Within r²SCAN+rVV10, the reaction Zr-O + H2S → Zr-SH + H-O of one molecule with one Zr-O bond in amorphous ZrO2 (at one 1.96 Å bond picked for a low product, with the attacked Zr bonded to 6 O, and the leaving O to 2 Zr at an angle of 146° to the bond, with the molecule beside it, before it reacts) (remark: a learned potential made the glass; other bonds change too) is found to have a distance of the departing oxygen atom from the attacked zirconium atom of 2.07 Å, a Zr–S distance (attacked atom to the molecule's S) of 2.80 Å, a separation of the migrating hydrogen from the molecule-derived sulfur of 1.33 Å and a distance of the transferred hydrogen atom from the leaving oxygen atom of 2.24 Å.